Calculated properties

Crystal	Symmetry	System	Method	Remark	Result	lab value
Fe2STe	-	sheet, +1.2% uniaxial strain in its plane, at right angles to a shortest lattice vector	WC	-	average DOS within approximately ±0.2 eV of the Fermi level 0.731 states/eV per atom	-
SnAsGe2	Pmm2	-	PBEsol	-	average DOS within approximately ±0.2 eV of the Fermi level 0.394 states/eV per atom; ⟨v<sub>F</sub>⟩ 9.545 10⁵ m/s	-
LaFeAl2O6	P4/mmm	-	PBE	doubtful	average DOS within approximately ±0.2 eV of the Fermi level 0.153 states/eV per atom; electron spin polarization in an energy window around E<sub>F</sub> -82.78 %	-
Ti<sub>2</sub>NbCN<sub>2</sub>	#156	-	PBEsol	-	average DOS within approximately ±0.2 eV of the Fermi level 0.378 states/eV per atom	-
HfZrTaSe<sub>6</sub>	-	2D form, ε<sub>biax</sub> = -0.75% in plane	PBEsol	-	average DOS within approximately ±0.2 eV of the Fermi level 0.326 states/eV per atom; ΔE vs. the undeformed cell 1.217 meV/atom; mean normal membrane stress (tension positive) -0.712 N/m	-
CrAsCl	#156	-	r2SCAN+rVV10	not the ground state	average DOS within approximately ±0.2 eV of the Fermi level 0.739 states/eV per atom; ⟨v<sub>F</sub>⟩ 2.366 10⁵ m/s; electron spin polarization in an energy window around E<sub>F</sub> 64.17 %; maximum atom-resolved spin moment 3.455 μ_B	-
YNb	#8	[100] axis strained uniaxially by -2%	PBE	-	average DOS within approximately ±0.2 eV of the Fermi level 1.273 states/eV per atom; ΔE vs. the undeformed cell 1.474 meV/atom; axial stress under uniaxial loading (tensile positive) -1.049 GPa	-
palladium disulfide	#194	-	SCAN	doubtful	average DOS within approximately ±0.2 eV of the Fermi level 0.272 states/eV per atom	-
AuNiBi<sub>2</sub>	#164	in the PdNiBi<sub>2</sub> lattice	vdW-DF-C09	-	average DOS within approximately ±0.2 eV of the Fermi level 0.422 states/eV per atom; ⟨v<sub>F</sub>⟩ 6.892 10⁵ m/s	-
AlWMo	#44	at a pressure of 16 GPa	r2SCAN	-	average DOS within approximately ±0.2 eV of the Fermi level 0.536 states/eV per atom; ⟨v<sub>F</sub>⟩ 5.591 10⁵ m/s	-
AuBiAsBr	#160	[1-100] axis strained uniaxially by -0.8%	LDA	-	average DOS within approximately ±0.2 eV of the Fermi level 0.133 states/eV per atom	-
Li3Ga	Fm-3m	-	SCAN	-	average DOS within approximately ±0.2 eV of the Fermi level 0.386 states/eV per atom; ⟨v<sub>F</sub>⟩ 8.367 10⁵ m/s	-
nickel thiophosphate	#12	[010] axis strained uniaxially by +3.6%	PBE+D3(BJ)	not the ground state; doubtful: the average over energy may be far from the value at the Fermi level itself, and can even change the other way	average DOS within approximately ±0.2 eV of the Fermi level 0.301 states/eV per atom	-
NbZr<sub>3</sub>Si<sub>4</sub>	#47	in the NbTi<sub>3</sub>Si<sub>4</sub> lattice	PBE	-	average DOS within approximately ±0.2 eV of the Fermi level 0.480 states/eV per atom	-
InBAs<sub>2</sub>	#115	(001)-plane biaxial strain: +4.5%	PBE	-	average DOS within approximately ±0.2 eV of the Fermi level 0.052 states/eV per atom; ΔE vs. the undeformed cell 29.39 meV/atom; direction-averaged in-plane stress σ<sub>ip</sub> (positive for tension) 4.708 GPa	-
Pt3PdGeSi3	Pm	-2% uniaxial strain along [100]	PBE	-	average DOS within approximately ±0.2 eV of the Fermi level 0.238 states/eV per atom	-
Zr<sub>2</sub>Ge<sub>2</sub>TeO	#99	-	PBEsol	doubtful	average DOS within approximately ±0.2 eV of the Fermi level 0.170 states/eV per atom	-
WV2CrN4	P-3m1	-	revPBE	-	average DOS within approximately ±0.2 eV of the Fermi level 0.391 states/eV per atom	-
TaSi<sub>4</sub>C<sub>5</sub>	#156	-	GFN1-xTB (tight binding)	-	average DOS within approximately ±0.2 eV of the Fermi level 0.363 states/eV per atom; modulus of rigidity (Hill average) 87.43 GPa; isotropic Young's modulus in the Voigt–Reuss–Hill (VRH) scheme 226.4 GPa; elastic stiffness coefficient c<sub>11</sub> 328.3 GPa; elastic stiffness coefficient c<sub>12</sub> 123.3 GPa; elastic stiffness coefficient c<sub>13</sub> 93.68 GPa	-
Ni<sub>3</sub>Pd	#59	non-spin-polarized	LDA	-	average DOS within approximately ±0.2 eV of the Fermi level 3.165 states/eV per atom	-
ZrTiSe4	P2/m	+0.75% biaxial strain in the (100) plane	PBE+D3(BJ)	-	average DOS within approximately ±0.2 eV of the Fermi level 0.206 states/eV per atom; ΔE vs. the undeformed cell 0.867 meV/atom; direction-averaged in-plane stress σ<sub>ip</sub> (positive for tension) 0.939 GPa	-
fcc hafnium	-	-	PBEsol	-	average DOS within approximately ±0.2 eV of the Fermi level 1.425 states/eV per atom; ⟨v<sub>F</sub>⟩ 4.768 10⁵ m/s; modulus of rigidity (Hill average) 48.12 GPa; isotropic Young's modulus in the Voigt–Reuss–Hill (VRH) scheme 125.7 GPa; elastic stiffness coefficient c<sub>11</sub> 146.4 GPa; elastic stiffness coefficient c<sub>12</sub> 89.26 GPa	Hf (P63/mmc): shear modulus = 56 GPa (293 K); Hf (hcp, P63/mmc): Young's modulus = 140 GPa (293 K)
NiCu	Pm-3m	at 12 GPa	PBEsol	doubtful	average DOS within approximately ±0.2 eV of the Fermi level 1.195 states/eV per atom; electron spin polarization in an energy window around E<sub>F</sub> -44.47 %	-
InCu<sub>3</sub>O<sub>2</sub>	#166	(0001)-plane biaxial strain: +2.4%	PW91	-	average DOS within approximately ±0.2 eV of the Fermi level 0.035 states/eV per atom; ΔE vs. the undeformed cell 2.892 meV/atom; direction-averaged in-plane stress σ<sub>ip</sub> (positive for tension) 1.214 GPa	-